Computed values

[GLLB-SC] Hf2TiS6 (C2/m, monoclinic) (remark: doubtful): conduction-band effective mass = 0.81 m_0